Calculated properties

Within DFT (r2SCAN), Ru₃Ga (No. 123) is found to have an energy of the cheapest swap of two unlike atoms of 0.41 eV.
LuFe₂Si₂ (No. 139) was studied in DFT (r2SCAN), where its energy of the cheapest swap of two unlike atoms equals 2.41 eV.
Within r2SCAN+rVV10, Mg2ZnTe3 (Cc) is found to have an energy of the cheapest swap of two unlike atoms of 0.01 eV.
Zr₆CuBi₂ (No. 189) was studied in DFT (r2SCAN), where its energy of the cheapest swap of two unlike atoms equals 1.55 eV.
Mn₅Ni₈Sn₃ (No. 166) was studied in DFT (r2SCAN), where its energy of the cheapest swap of two unlike atoms equals 0.18 eV.
Within DFT (PBEsol), Lu₂Ni₂Al (No. 71) (elements: metals) is found to have an energy of the cheapest swap of two unlike atoms of 1.10 eV.
Li₃Ni₄SbO₈ (No. 12) was studied in r2SCAN+U, where its energy of the cheapest swap of two unlike atoms equals -0.08 eV.
BiInTeO₆ (No. 150) (elements: metals) was studied in DFT (r2SCAN), where its energy of the cheapest swap of two unlike atoms equals 0.41 eV.
C11b FeAl₂ was studied in DFT (r2SCAN), where its energy of the cheapest swap of two unlike atoms equals 1.98 eV.
dipotassium tritelluride (No. 62) was studied in r2SCAN+rVV10, where its energy of the cheapest swap of two unlike atoms equals 1.34 eV.
Within r2SCAN+rVV10, ScGeTe₄ (No. 36) is found to have an energy of the cheapest swap of two unlike atoms of 0.58 eV.
Ca₅In₂As₆ (No. 55) (elements: metals) was studied in DFT (r2SCAN), where its energy of the cheapest swap of two unlike atoms equals 2.17 eV.